Formula & Symmetry & System & Functional & DOS near E$_F$ (about ±0.4 eV) [states/eV per atom] \\
\hline
Ru$_4$Al$_3$B$_2$ & P4/mmm & neutral point defect V$_{\mathrm{B}}$, 36 atoms per supercell & r2SCAN meta-GGA & 0.385 \\